Calculated properties

reaction Si3H8* + Cl* → SiH3SiH2SiH2* + HCl* on Ni-terminated δ-Ni2Si(100) (axes b < a < c) precovered with 5.7 Cl per nm², surface cell area 1.05 nm² by optB88-vdW//rev-vdW-DF2 (remark: the same calculation in rev-vdW-DF2 missed its lab check on clean surfaces' barriers; an adsorbed state may be short-lived; an adsorbate has partly split; the barrier may be too high, as the path starts above the reactants' lowest state; the layer rearranges into a higher form than its reference, and a lower one may exist; close to its periodic image, so may depend on the cell's size) → reverse barrier referenced to the products adsorbed separately 1.66 eV
reconstructed OH-terminated amorphous SiO₂ surface with 0.7 HF/nm² added, recoil ejection of SiF(OH) from the surface, centre-of-mass kick of 15.68 eV on SiF(OH) along the outward normal, anchored by 2 Si-O bonds, Si 2.58 Å under the highest atom, 1.45 nm² cell, 0 K, one trajectory, fragment defined as the kicked atoms plus attached ligands, excluding any that came off by r²SCAN molecular dynamics (remark: a learned potential made the glass) → departing fragment's kinetic energy normal to the surface at 7.88 fs 12.99 eV, departing fragment's kinetic energy normal to the surface at 17.37 fs 8.14 eV, departing fragment's kinetic energy normal to the surface at 29.22 fs 3.73 eV, departing fragment's kinetic energy normal to the surface at 46.73 fs 1.72 eV, departing fragment's kinetic energy normal to the surface at 75.65 fs 0.68 eV, departing fragment's kinetic energy normal to the surface at 110.39 fs 0.68 eV
wurtzite ZnO with 4.17% Na and 4.17% Y on the cation sublattice, stress-free, single Zn₄₄Na₂Y₂O₄₈ special quasirandom structure, collective polarization reversal through the hexagonal-BN-like intermediate by PBEsol (remark: not checked against measurements) → energy barrier to polarisation reversal, ΔE_b 97.5 meV per formula unit, energy of the switched state referenced to the as-built state, dopants staying on the same sites 4.2 meV per formula unit, ½ΔP on switching, c-axis component 80.9 μC/cm²
monoclinic (P21/c) HfO₂ with Gd on 12.5% of cation sites and F on 6.25% of anion sites, zero stress, one Hf₂₈Gd₄O₆₀F₄ special quasirandom structure (SQS) by r²SCAN+rVV10 (remark: not checked against measurements) → K_VRH 181 GPa, G_H 91 GPa
bare Ti(0001), ordered monolayer of the carboxylic acid C13H26O2 (R-COOH → RCOO* + ½ H2, R = dodecyl), 5.39 molecules per nm², 2 per cell by BEEF-vdW on rev-vdW-DF2 geometries (remark: this kind of calculation missed its lab check; r2SCAN+rVV10's magnetism here may be an artefact; such changes were mostly too negative; a carboxylate has bent over, and binds through its carbon too; without spin, though the layer may be magnetic) → work function difference (coated minus uncoated) -1.25 eV
bare monoclinic ZrO2(-111), surface Zr atom (bonded to 6 O, and to Cl of the adsorbate; 1.3 Å below the adsorbate-free surface's top heavy atom; one of 3 alike) beside reacted SiMe2Cl2 (split into C2H6ClSi (on O and Zr) and Cl (on Zr)), coverage 0.75 per nm² by HSE06 ΔSCF on r²SCAN+rVV10 geometries (remark: its lab check passed, but had no case like this; its calibration, in a metal, may not carry over; other products may be lower; less sure for a transition metal in a compound) → E_B(Zr 3d5/2) (adsorbate-free surface E_vac = 0, calibrated to one experimental line) 186.85 eV
P63mc 4H-SiC with 1.56% substitution of C by Te (7.6×10²⁰ cm⁻³), neutral dopants in a periodic cell, on a hexagonal site adjacent to 4 Si, pure-host r2SCAN lattice, site symmetry m, spin-orbit coupling excluded by HSE06 on r²SCAN geometries (remark: not checked against measurements; another form is close in energy, and other methods may prefer it) → calculated eigenvalue gap between occupied and empty bands of the doped system on the k-mesh used 0.591 eV
Nb_5/hydroxylated α-Al₂O₃(0001) with 15.3 μ-OH per nm², minimum-energy configuration found, non-reacted with the surface by rev-vdW-DF2 (remark: the same calculation in r2SCAN+rVV10 missed its lab check; may include a change of the surface itself; rests on an intact structure that is metastable against reacting with the surface) → E_detach (one atom to an isolated adatom) 4.63 eV
amorphous SiO₂ with an orthorhombic Hf₀.₅Zr₀.₅O₂(100) overlayer, O atom (bonded to 1 O at 1.45 Å, 1 Al at 1.98 Å and 1 Zr at 2.07 Å; bonded to the added Al; 1.6 Å into the orthorhombic Hf0.5Zr0.5O2 from the interface) at an O vacancy with 2 Al in place of Hf and Zr beside it (charge +2; 1.2 Å into the orthorhombic Hf0.5Zr0.5O2 from the interface) in a stack by HSE06 ΔSCF (remark: atoms' shifts narrowly missed their lab check; one small model of the interface; the alloy is an ordered stand-in) → O 1s core-level binding-energy shift relative to the mean line inside the defect-free orthorhombic Hf₀.₅Zr₀.₅O₂ 3.04 eV
reaction MoH2(Cp)* → MoH2* + (Cp)* on Si-terminated Mo5Si3(110) by rev-vdW-DF2 (remark: this method puts whole depositions too far uphill) → ΔE_rxn (species adsorbed separately) 2.18 eV
lattice diffusion of S in Cu by rev-vdW-DF2 (remark: the same calculation in r2SCAN missed its lab check) → E(substitutional S) − E(most stable S state there) 0.00 eV, substitutional sulfur–copper vacancy pair energy relative to the most stable sulfur state there 0.75 eV
monoclinic hafnium oxide, fluorine substitutional on oxygen neighboring a barium substitutional on hafnium, 3-fold Hf-coordinated O site, mean distance 2.08 Å, total magnetic moment 1 μB for q = 0 and 0 μB for q = -1 by HISS (remark: one charge is never the lowest (negative U); the host also self-traps holes; such barriers missed their lab check, and real ones can be far lower) → Marcus barrier for hole capture in charge state -1 0.01 eV
dissociation of adsorbed N₂O into NO* and N* on Ru(0001) bearing 1.3 1,5-cyclooctadiene per nm², 1.59 nm² cell, cod: 1,5-cyclooctadiene by harmonic transition-state theory on RPBE//rev-vdW-DF2 → log10 of the forward rate coefficient in s⁻¹ at 200 °C 11.8, log10 of the forward rate coefficient in s⁻¹ at 300 °C 12.0, log10 of the forward rate coefficient in s⁻¹ at 400 °C 12.2, base-10 logarithm of the per-site reverse rate constant in s⁻¹ at 300 °C and unit coverages -7.9, log10 of the reactive uptake coefficient at 300 °C, excluding site blocking by the layer -3.1
GaP (gallium phosphide), palladium substitutional on gallium, charge 0, spin 3/2, about Td symmetry, nucleus: Ga with 4 P at 2.36 Å, 5.45 Å from the atom with the most spin, mean of 6 alike by DD-PBE0 on HSE06 geometries (remark: the ground state is unsure; the isotropic part lacks core polarization) → isotropic hf interaction constant a of ⁶⁹Ga 0.38 MHz, dipolar hyperfine coupling T(⁶⁹Ga) (A∥ = A_iso + 2T) 0.09 MHz
amorphous In-Ga-Zn oxide (In:Ga:Zn = 3:2:1), O atom (bonded to 2 In and 2 Ga; 3.33 Å from the defect) at an O vacancy (charge +2; the missing O was bonded to 1 In, 2 Ga and 1 Zn; nearest metals In at 2.3 Å, Zn at 2.4 Å, Ga at 2.6 Å, Ga at 2.7 Å and Ga at 3.1 Å) by r2SCAN (remark: not checked against measurements; a learned potential made the glass; without the cell's charged background, about 0.2 eV higher per unit of positive charge; with the core hole its sign may differ) → initial-state O 1s core-level binding energy shift relative to the O average in the defect-free film 0.38 eV, O 1s BE shift (initial state only, same atom, defective minus pristine) -0.08 eV
In-Zn-O in the amorphous phase (In:Zn at. ratio 5:1), O atom (bonded to 3 In and 1 Zn; to 3 In without the defect; 2.66 Å from the defect) at interstitial H (charge -1; as H on metal; nearest metals In at 1.8 Å, In at 1.9 Å, In at 3.0 Å, In at 3.5 Å and Zn at 3.6 Å) by LAK on r²SCAN geometries (remark: such values missed their lab check; a learned potential made the glass; usually not the lowest form at this charge) → ¹⁷O quadrupole coupling constant (C_Q) 2.80 MHz
cubic zinc sulfide, phosphorus substitutional on sulfur, overall spin moment 1 μB when the defect charge is +2, 0 μB when it is +1 by DD-r²SCAN (remark: one charge is never the lowest (negative U); such values missed their lab check) → effective mode energy in charge state +2, one-dimensional +2/+1 configuration coordinate 14 meV, E_rel (q = +1, from the q = +2 geometry) 0.78 eV, Huang–Rhys factor for lattice relaxation after the charge-state change +2 → +1, evaluated in charge state +1 39, effective mode energy in charge state +1, one-dimensional +2/+1 configuration coordinate 19 meV, FWHM at 0 K of the luminescence from electron capture by a centre of charge +2 0.28 eV
Ni in Fm-3m, He migration by the interstitial mechanism, path: the lowest for long-range travel by PBEsol → migration barrier 0.12 eV
gaseous VOF2, name: difluorooxovanadium by binary-encounter-Bethe (BEB) theory on G0W0 levels//ωB97X-D3(BJ) (remark: not checked against measurements) → Maxwellian-averaged ionization rate coefficient at an electron temperature of 2 eV 4e-17 m³/s, Maxwellian-averaged ionization rate coefficient at an electron temperature of 3 eV 5.2e-16 m³/s, Maxwellian-averaged ionization rate coefficient at an electron temperature of 5 eV 4.9e-15 m³/s, Maxwellian-averaged ionization rate coefficient at an electron temperature of 10 eV 3.4e-14 m³/s
the reaction SiH3Cl* → SiH2Cl* + H* on Si-terminated C54-TiSi2(111) precovered with 8.8 Br per nm², 1.36 nm² cell by harmonic transition-state theory on r²SCAN+rVV10//rev-vdW-DF2 (remark: the same calculation in rev-vdW-DF2 missed its lab check on clean surfaces' barriers; the surface itself rearranges; the layer rearranges into a lower form than its reference; the layer has a lower arrangement that the search missed; the barrier may be too high, as the path starts above the reactants' lowest state; counts from the reactant's rearranged layer; the top may be too high, as its layer is in a higher form than the reactant's; the search may have missed a lower arrangement of the layer; may include a further rebuilding of the surface; the layer is metastable) → log10 of the forward rate coefficient in s⁻¹ at 200 °C -10.8, log10 of the forward rate coefficient in s⁻¹ at 300 °C -6.9, log10 of the forward rate coefficient in s⁻¹ at 400 °C -4.2
amorphous mixed oxide of indium, gallium and zinc in the atomic proportions 4:1:1, O atom (bonded to 2 In, 1 Ga and 1 Zn at 1.96 to 2.41 Å), quenched sample no. 5, free of defects by HSE06 on r²SCAN geometries (remark: such values missed their lab check; a learned potential made the glass) → ¹⁷O quadrupole coupling constant (C_Q) 3.08 MHz
monoclinic arsenic triselenide, interstitial cobalt by r²SCAN+rVV10 with HSE06 band edges (remark: a lower state may be missing; a further charge may be stable) → highest stable charge state 2 e
SrF2(111), reaction Sr* + 2 F* + 2 pyridine(g) → Sr vacancy + SrF2(py)2(g) (py = pyridine) at a top Sr atom (originally bonded to 7 F), 1.29 nm² cell by r²SCAN+rVV10 (remark: not checked against measurements) → ΔE_rxn per atom removed (overall reaction) 4.98 eV
SnSSe/ZrS₂ heterobilayer (SnSSe on top, ordered Se-Sn-S from the bottom) under interlayer sliding from AbC AcB to AbC BaC stacking, stacking written from the bottom layer up, anion sites capitalized, lattice mismatch fully accommodated by strain by LDA (remark: not checked against measurements) → interlayer shear strength τ_s out of AbC AcB stacking 451 MPa